Cd7Zn2(OH)Se2S6Cl (space group P21/m) | HSE06+D3 | theoretical minimum direct band gap: 2.26 eV | theoretical E_g^SOC: 2.23 eV | crystal density: 4.88 g cm⁻³ | E_hull (compound itself excluded from the hull): 38 meV/atom